{"formula": "(101) surface of α-cristobalite SiO2 bearing 2.4 trimethylsiloxy and 2.4 OH groups per square nanometer", "case": "surface O atom (bonded to H and Si, and to Sn of the adsorbate; 3.3 Å below the adsorbate-free surface's top heavy atom) beside intact adsorbed SnCl4, coverage 0.61 per nm²", "xc": "HSE06 ΔSCF on r2SCAN+rVV10 geometries", "remark": "its lab check passed, but had no case like this; one of several forms of this termination", "core-level O 1s binding energy (from the vacuum level of the adsorbate-free surface, calibrated to one measured line) [eV]": 538.42, "core-level O 1s binding-energy shift (relative to the substrate's own line) [eV]": 1.19}
{"formula": "bare m-HfO2(001) surface", "case": "surface O atom (bonded to 2 Hf, and to O of the adsorbate; 0.3 Å below the adsorbate-free surface's top heavy atom) beside adsorbed atomic O, coverage 0.95 per nm²", "xc": "r2SCAN ΔSCF on r2SCAN+rVV10 geometries", "remark": "its lab check passed, but had no case like this; the surface is metastable, as it has a lower form; less sure, as electrons probably drifted into a level that the hole pulls down", "core-level O 1s binding energy (from the vacuum level of the adsorbate-free surface, calibrated to one measured line) [eV]": 537.84, "core-level O 1s binding-energy shift (relative to the substrate's own line) [eV]": 1.79, "final-state (screening) part of the O 1s shift (relative to the substrate's own line) [eV]": 0.26}
{"formula": "zinc-blende ZnS(110) with one H2S per top-layer Zn, one third dissociated to SH + H", "case": "O atom (in OH; bonded to H, and to S of the surface; accepting an H bond from S, donating an H bond to S) of reacted atomic O (turned into OH (with H from the slab, on S)), coverage 0.82 per nm²", "xc": "PBEsol ΔSCF on r2SCAN+rVV10 geometries", "remark": "its lab check passed, but had no case like this; the surface is metastable, as it has a lower form; other products may be lower; less sure, as electrons probably drifted into a level that the hole pulls down", "core-level O 1s binding energy (from the vacuum level of the adsorbate-free surface, calibrated to one measured line) [eV]": 537.57}
{"formula": "clean β-Ga2O3(010) surface", "case": "surface O atom (bonded to Ga, and to C of the adsorbate; 0.4 Å above the adsorbate-free surface's top heavy atom) beside intact adsorbed hexafluoroacetylacetone (enol), coverage 0.73 per nm²", "xc": "r2SCAN ΔSCF on r2SCAN+rVV10 geometries", "remark": "its lab check passed, but had no case like this; the surface is metastable, as it has a lower form; at best metastable, as a reacted form is lower; a bond of the surface opens", "core-level O 1s binding energy (from the vacuum level of the adsorbate-free surface, calibrated to one measured line) [eV]": 537.57, "core-level O 1s binding-energy shift (relative to the substrate's own line) [eV]": 1.23, "initial-state part of the O 1s shift (relative to the substrate's own line) [eV]": 0.86, "final-state (screening) part of the O 1s shift (relative to the substrate's own line) [eV]": 0.37}
{"formula": "a-Al2O3 with OH coverage of 7.2 nm⁻²", "case": "O atom (bonded to C and Si; one of 3 alike) of intact adsorbed Si(OEt)4, coverage 0.45 per nm²", "xc": "r2SCAN ΔSCF on r2SCAN+rVV10 geometries", "remark": "its lab check passed, but had no case like this; one small patch, and a learned potential made the glass; the surface is metastable, as it has a lower form", "core-level O 1s binding energy (from the vacuum level of the adsorbate-free surface, calibrated to one measured line) [eV]": 538.02, "core-level O 1s binding-energy shift (relative to the substrate's own line) [eV]": 1.98, "initial-state part of the O 1s shift (relative to the substrate's own line) [eV]": 1.35, "final-state (screening) part of the O 1s shift (relative to the substrate's own line) [eV]": 0.63}
{"formula": "TiO2(110) (rutile, clean surface)", "case": "surface O atom (bonded to H and 2 Ti; level with the adsorbate-free surface's top heavy atom) beside the adsorbed product of the step H2O → OH* + H* (H2O dissociates at a bond to H), coverage 0.87 per nm²", "xc": "PBEsol ΔSCF on r2SCAN+rVV10 geometries", "remark": "the product may have lower forms", "core-level O 1s binding energy (from the vacuum level of the adsorbate-free surface, calibrated to one measured line) [eV]": 537.27, "core-level O 1s binding-energy shift (relative to the substrate's own line) [eV]": 1.16}
{"formula": "hydroxylated hexagonal La2O3(0001) with a surface OH concentration of 10.0 × 10¹⁴ cm⁻²", "case": "surface O atom (bonded to 3 La, and to Al of the adsorbate; 0.3 Å below the adsorbate-free surface's top heavy atom) beside the adsorbed product of the step O-AlCl2* + H2O → O-AlCl(OH)* + HCl (earlier: AlCl3 monomer binds at O-H and loses Cl as HCl), coverage 0.83 per nm²", "xc": "HSE06 ΔSCF on r2SCAN+rVV10 geometries", "remark": "its lab check passed, but had no case like this; one of several forms of this termination; the surface is metastable, as it has a lower form; the product may have lower forms; a little less sure, as it converged slowly", "core-level O 1s binding energy (from the vacuum level of the adsorbate-free surface, calibrated to one measured line) [eV]": 532.77}
{"formula": "bare m-ZrO2(-111) surface", "case": "O atom (bonded to H and C, and to Zr of the surface; donating an H bond to O) of intact adsorbed CF3COOH, coverage 0.75 per nm²", "xc": "r2SCAN ΔSCF on r2SCAN+rVV10 geometries", "remark": "its lab check passed, but had no case like this; at best metastable, as a reacted form is lower; a bond of the surface opens", "core-level O 1s binding energy (from the vacuum level of the adsorbate-free surface, calibrated to one measured line) [eV]": 537.93, "core-level O 1s binding-energy shift (relative to the substrate's own line) [eV]": 2.78, "initial-state part of the O 1s shift (relative to the substrate's own line) [eV]": 1.50, "final-state (screening) part of the O 1s shift (relative to the substrate's own line) [eV]": 1.28}